We ran HSE on ordered Ga₀.₈₇₅Al₀.₁₂₅Sb (space group F-43m, No. 216) and found that its Nv*K* for holes (HSE06) is 1.9, its HSE06 hole effective mass along the lightest direction is 0.29 m_0, its largest eigenvalue of the HSE06 hole effective mass tensor is 0.29 m_0, its HSE06 minimum direct VB1–VB2 splitting near the VBM is 0.00 eV, its assured Nv*K* for holes (HSE06) is 1.9 and its assured valence-band density of states effective mass at the HSE06 level is 0.45 m_0. When Cd2 Hg1 Te3 (space group Cc, No. 9) is calculated with HSE, the Nv*K* for holes (HSE06) is 1.8, the HSE06 hole effective mass along the lightest direction is 0.47 m_0, the largest eigenvalue of the HSE06 hole effective mass tensor is 0.48 m_0, the HSE06 minimum direct VB1–VB2 splitting near the VBM is 0.00 eV, the assured Nv*K* for holes (HSE06) is 1.8 and the assured valence-band density of states effective mass at the HSE06 level is 0.71 m_0. We ran HSE on Ag1 P2 Sm1 Zn1 (space group P3m1, No. 156) (remark: without spin-orbit coupling) and found that its Nv*K* for holes (HSE06) is 2.6, its HSE06 hole effective mass along the lightest direction is 0.21 m_0, its largest eigenvalue of the HSE06 hole effective mass tensor is 0.51 m_0, its HSE06 minimum direct VB1–VB2 splitting near the VBM is 0.00 eV, its assured Nv*K* for holes (HSE06) is 2.6 and its assured valence-band density of states effective mass at the HSE06 level is 0.50 m_0.